Formula & Symmetry & System & Method & Remark & Formation enthalpy [eV] \\
\hline
Hf$_{6}$GeAs$_{2}$ & P31m, No. 157 & neutral As vacancy defect, 27-atom supercell, referenced to the pure elements & WC & doubtful: it includes the strain energy of another functional's geometry & 4.24 \\
Sr$_{4}$Mg$_{3}$Al & P4/mmm, No. 123 & neutral Mg-on-Sr antisite defect (8-fold site), 32-atom supercell, referenced to the pure elements & DFT (r2SCAN) & - & 0.42 \\
YOs$_{2}$Si$_{2}$ & I4/mmm, No. 139 & neutral Os-on-Si antisite defect, 25-atom supercell, referenced to the pure elements & r2SCAN+SOC & doubtful: it includes the strain energy of another functional's geometry & 2.56 \\
Ti$_{2}$NiZn$_{5}$ & I4/mmm, No. 139 & neutral Ni-on-Ti antisite defect, 32-atom supercell, referenced to the pure elements & DFT (LDA) & doubtful: it includes the strain energy of another functional's geometry & 0.83 \\